DFT results

- Si-N bond breaking by acid hydrolysis (H3O⁺ in water, Si3N4 cluster model Si(NH2)2(OH)-NH2), associative attack at 1 molar etchant, with 3 more water molecules included explicitly: PBE0-D3(BJ)/SMD//B3LYP-D4 (remark: this method missed its lab check; a structure keeps a stray imaginary mode) Gibbs energy change from the separated reactants to the first intermediate (adduct) at 25 °C -26.5 kJ/mol
- H3PO4-promoted aqueous-phase hydrolysis of the Si-O linkage in the Si(OSiH3)2Cl-OSiH3 cluster representing SiO2, associative attack at 1 molar etchant, with 3 more water molecules included explicitly: ωB97M-V/C-PCM//B3LYP-D4 (remark: this method missed its lab check; a structure keeps a stray imaginary mode) Gibbs energy change from the separated reactants to the first intermediate (adduct) at 25 °C 45.7 kJ/mol
- the aqueous oxidation of the Si-Si bond of SiH2(OH)-Si(SiH3)3 (a cluster model of silicon) by H2O2, 3 further explicit waters, etchant at 1 mol/L, multistep oxidation: ωB97M-V/C-PCM//B3LYP-D4 (remark: this method missed its lab check; a structure keeps a stray imaginary mode) Gibbs energy change from the separated reactants to the first intermediate (adduct) at 25 °C 78.1 kJ/mol